Within rev-vdW-DF2//r2SCAN+rVV10, diethyl disulfide adsorbed on amorphous Si3N4 film surface with NH2 and NH site densities of 4.3 and 4.3 nm⁻², respectively (1.16 nm² cell) (remark: not checked against measurements; one patch of a glass that a learned potential made; the slab has a lower form) is found to have an E_ads of the molecule (negative = bound) of -0.66 eV. Within binary-encounter-Bethe (BEB) theory on Hartree-Fock orbitals with an ωB97M-V threshold, gaseous B(SiCl3)Cl2 (name: dichloro(trichlorosilyl)borane) (remark: not checked against measurements) is found to have a Maxwellian-averaged ionization rate coefficient at an electron temperature of 2 eV of 2.3e-16 m³/s, a Maxwellian-averaged ionization rate coefficient at an electron temperature of 3 eV of 2.5e-15 m³/s, a Maxwellian-averaged ionization rate coefficient at an electron temperature of 5 eV of 2e-14 m³/s and a Maxwellian-averaged ionization rate coefficient at an electron temperature of 10 eV of 1.2e-13 m³/s.